Simulation summary

With r2SCAN meta-GGA, we obtain for Ta4AlS8 in P63/mmc, No. 194 (remark: metallic, and in good metals electrons carry most of the heat) a bulk-to-shear modulus ratio of 1.47, a longitudinal speed of sound of 5.02 km s⁻¹, a transverse speed of sound of 3.00 km s⁻¹, an average sound speed v_avg of 3.32 km s⁻¹, a Debye characteristic temperature of 378 K and a minimum lattice thermal conductivity κ_min of 0.90 W/(m·K).

Calculations on CaAs4 in P41212, No. 92 with r2SCAN+rVV10 yield a bulk-to-shear modulus ratio of 2.52, a longitudinal speed of sound of 3.97 km s⁻¹, a transverse speed of sound of 2.02 km s⁻¹, an average sound speed v_avg of 2.27 km s⁻¹, a Debye characteristic temperature of 226 K and a minimum lattice thermal conductivity κ_min of 0.50 W/(m·K).

Calculations on Ba2MnScTe5 in Cmc21 with r2SCAN+rVV10 (remark: metallic, and in good metals electrons carry most of the heat) yield a bulk-to-shear modulus ratio of 2.32, a longitudinal speed of sound of 3.05 km s⁻¹, a transverse speed of sound of 1.60 km s⁻¹, an average sound speed v_avg of 1.79 km s⁻¹, a Debye characteristic temperature of 164 K and a minimum lattice thermal conductivity κ_min of 0.33 W/(m·K).

With r2SCAN meta-GGA, we obtain for Ga3Ir2Sr2 in C2/m, No. 12 (remark: metallic, and in good metals electrons carry most of the heat) a bulk-to-shear modulus ratio of 2.17, a longitudinal speed of sound of 3.95 km s⁻¹, a transverse speed of sound of 2.11 km s⁻¹, an average sound speed v_avg of 2.36 km s⁻¹, a Debye characteristic temperature of 253 K and a minimum lattice thermal conductivity κ_min of 0.59 W/(m·K).